NaCdPS4 (I-4) was studied in r2SCAN, where its V/N equals 27 Å³ per atom.